Simulation summary

Task: estimate the r2SCAN+rVV10 result for the reaction Al-O + NH3 → Al-NH2 + H-O of one molecule with one Al-O bond in vitreous Zr2Al2O7 (at one 1.83 Å bond picked for a low transition state, with the attacked Al bonded to 5 O, and the leaving O to 2 Al and 1 Zr at angles of 111° and 127° to the bond, at the transition state) (remark: a learned potential made the glass; other bonds change too; the attacked bond doesn't fully break).
Answer: QTAIM charge of the attacked Al center 2.50 e, Bader charge of the leaving oxygen -1.51 e, AIM charge on the nitrogen atom from the reactant molecule -1.56 e and Bader charge on the transferred H atom 0.60 e

Q: What does harmonic transition-state theory on RPBE//rev-vdW-DF2 give for the reaction Sc(N(CH3)2)3* + H* → Sc(N(CH3)2)2* + HN(CH3)2* on Al/Sc-terminated Al3Sc(111) (remark: the saddle is only one stage's, and another may be higher; DFT didn't follow the whole path)?
A: The base-10 logarithm of the per-site forward rate constant in s⁻¹ at 200 °C and unit coverages is 4.0, the base-10 logarithm of the per-site forward rate constant in s⁻¹ at 300 °C and unit coverages is 5.7, the base-10 logarithm of the per-site forward rate constant in s⁻¹ at 400 °C and unit coverages is 7.0 and the log10 of the backward rate constant in site⁻¹ s⁻¹ at 300 °C and unit coverages is 7.0.

Task: estimate the r2SCAN+rVV10 result for a free-standing (010) film of 6 cation layers cut from polar orthorhombic (Pca21) Hf0.5Zr0.5O2 (polar axis c, Hf and Zr in alternate planes, with 1 × (O added as a peroxide) on each face per 27 Å² cell) (remark: not checked against measurements).
Answer: (d_1,2 − d_bulk)/d_bulk for cation planes numbered from the face with higher E_vac 8.9 %, (d_2,3 − d_bulk)/d_bulk for cation planes numbered from the face with higher E_vac -0.5 %, (d_3,4 − d_bulk)/d_bulk for cation planes numbered from the face with higher E_vac 0.3 %, (d_4,5 − d_bulk)/d_bulk for cation planes numbered from the face with higher E_vac -0.4 % and (d_5,6 − d_bulk)/d_bulk for cation planes numbered from the face with higher E_vac 8.9 %

Task: estimate the ωB97M-V//ωB97X-D3(BJ) result for dissociative ionization of gaseous CoH2 into CoH + H⁺ + 2 e⁻ by electron impact (remark: not checked against measurements).
Answer: 0 K thermochemical threshold energy 15.80 eV